DFT results

When the 12 non-hydroxyl O atoms (those within 4 Å of the defect) at interstitial H (charge -1; as a hydroxyl; nearest metals Ga at 2.2 Å, Zn at 2.3 Å, Ga at 2.7 Å, Ga at 2.7 Å and In at 3.0 Å) in InGaZnO4 in the amorphous phase is calculated with r2SCAN (remark: not checked against measurements; a learned potential made the glass; metals trap two of the electrons, and in HSE06 such forms are almost never as stable as charge +1; without the cell's charged background, about 0.2 eV higher per unit of positive charge), the mean O 1s ΔBE (initial state, same atoms, defective minus defect-free) is -0.11 eV.